DFT (r2SCAN) gives an interstitial tantalum atom (Ta_i) in α-aluminium oxide (R-3c) (net charge +3 e) a Bader charge of Al (one atom 1.3 Å from the defect's centre) of 2.48 e, a Bader charge of O (mean over 3 atoms 1.7 Å from the defect's centre) of -1.64 e, a Bader charge of O (mean over 3 atoms 2.5 Å from the defect's centre) of -1.43 e, a Bader charge of O (mean over 3 atoms 2.9 Å from the defect's centre) of -1.69 e, a Bader charge of Al (mean over 3 atoms 3.1 Å from the defect's centre) of 2.51 e and a Bader charge of Al (one atom 3.6 Å from the defect's centre) of 2.50 e.